Calculated properties

## SnGe (P21), (100) surface, 12.6 Å film, hydrogen-capped
r²SCAN+D3(BJ)-ATM results
E_vac − E_CBM: 4.07 eV

## TiP2O6F2 (P-3), sheet, thickness 1 layer
vdW-DF3-opt2 results
E_vac − E_CBM: 5.47 eV